DFT results

AlVSe4 [P2/m, #10] by rev-vdW-DF2 → volume 21.3 Å³ per atom
Y2Cr2C3 [C2/m, #12] by HSEsol → N(E) within ~0.2 eV of EF 0.433 states/eV per atom
ordered Mg0.4Cd0.2Zn0.4Se [I-4m2, #119], using the Mg2CdZn2S5 cell parameters by GGA-PBEsol → ⟨dNN⟩ 2.396 Å, mean bond length between the Se site and its 4 nearest neighbours 2.413 Å
α-cristobalite GeO2 [P41212] by WC → hole effective mass (harmonic mean over directions) 2.709 m0